[detailed balance with unit sticking on rev-vdW-DF2] adsorbed Al(CH3)I2 on Mo(110) (remark: this method missed its lab check on binding energies; a bond is so stretched that an adsorbate may be little more than its pieces; a pose with a barely broken bond is lower; some starts fell apart, so it may be short-lived): log10 of the desorption rate constant in s⁻¹ (200 °C) = -25.9, log10 of the desorption rate constant in s⁻¹ (300 °C) = -18.3, log10 of the desorption rate constant in s⁻¹ (400 °C) = -13.1
[detailed balance with unit sticking on rev-vdW-DF2] Ru(dmbd)(CO)3 adsorbed on Ru(10-11), dmbd: 2,3-dimethylbutadiene (remark: this method missed its lab check on binding energies; some starts fell apart, so it may be short-lived): log10 of the desorption rate constant in s⁻¹ (200 °C) = -27.5, log10 of the desorption rate constant in s⁻¹ (300 °C) = -19.1, log10 of the desorption rate constant in s⁻¹ (400 °C) = -13.3
[detailed balance with unit sticking on optB88-vdW//rev-vdW-DF2] SiI3CH3 adsorbed on Si-terminated PtSi(011) (axes b < a < c) (remark: the same calculation in rev-vdW-DF2 missed its lab check on binding energies): log10 of the desorption rate constant in s⁻¹ (200 °C) = 9.2, log10 of the desorption rate constant in s⁻¹ (300 °C) = 10.5, log10 of the desorption rate constant in s⁻¹ (400 °C) = 11.5
[detailed balance with unit sticking on optB88-vdW//rev-vdW-DF2] adsorbed CH3NCH2 on the Al-terminated γ-TiAl(110) surface (remark: the same calculation in rev-vdW-DF2 missed its lab check on binding energies): log10 of the desorption rate constant in s⁻¹ (200 °C) = 2.4, log10 of the desorption rate constant in s⁻¹ (300 °C) = 5.1, log10 of the desorption rate constant in s⁻¹ (400 °C) = 7.0